First-principles data

formula, symmetry, case, theory, result
Cd₄SnSiO₈, #10, at a pressure of 1.5 GPa, LAK, average electron effective mass 0.20 mₑ
HgPbZn2S3Se, Cm, on the lattice of CdHgZn2S3Se, RS-DDH, calculated energy gap 1.14 eV